compound, system, functional, remark, result
tmm ligand loss from Ru(tmm)(CO)2* to give Ru(CO)2* and tmm* on Ru(10-11), tmm: trimethylenemethane, harmonic transition-state theory on r²SCAN+rVV10//rev-vdW-DF2, the same calculation in rev-vdW-DF2 missed its lab check on barriers, log10(kf/s⁻¹) at 200 °C 5.5; log10(kf/s⁻¹) at 300 °C 7.1; log10(kf/s⁻¹) at 400 °C 8.2; base-10 logarithm of the per-site reverse rate constant in s⁻¹ at 300 °C and unit coverages 2.1
the gas-phase reaction PMe2(NEt2) → PMe2 + NEt2, -, PBE0-D3(BJ), -, interatomic distance from phosphorus to the nitrogen atom of the leaving ligand in the reactant 1.694 Å; Wiberg-Mayer bond order to the leaving group (total) 0.94; relaxed force constant of the breaking bond 391 N/m; Bader fragment charge of the leaving ligand before dissociation -0.70 e; electronic dissociation energy with fragments kept at their geometries in the reactant 304 kJ/mol
monoclinic HfO2(001) on amorphous SiO2, Hf atom (bonded to 6 O at 1.90 to 2.64 Å; 2.5 Å from the defect's centre; 0.8 Å into the monoclinic HfO2 from the interface) at an O vacancy (charge +1; spin moment 1 μB; 2.6 Å into the monoclinic HfO2 from the interface) in a stack, HSE06 ΔSCF, "atoms' shifts narrowly missed their lab check; one small model of the interface; the mean of any spin-split line; includes a move of the unpaired electrons, which photoemission may not show; the frozen core made Hf's shifts 21% too large in test molecules", "ΔBE of Hf 4f (reference: mean line inside monoclinic HfO2, defect absent) -0.10 eV"
clean TiN(100), "reaction Mo(cht)(CO)3 → C10H7MoO3* + H* (by C-H scission, on the surface's metal atoms; Mo(cht)(CO)3 = tricarbonyl(cycloheptatriene)molybdenum) at a full inhibitor layer of butylphosphonic acid (bound by BuPO3H2 → PC4H10O3* + ½ H2; 5.6 per nm²), in-plane cell area 1.78 nm², pressure of the gas 10 Pa", transition-state theory on rev-vdW-DF2//r²SCAN+rVV10, "not checked against measurements; a surface atom is drawn up, over an unknown barrier; from a constrained structure, not a true saddle; its electronic state is in doubt; with estimated vibrations", decadic logarithm of the rate coefficient in s⁻¹ for reaction out of the adsorbed state at 250 °C -85.3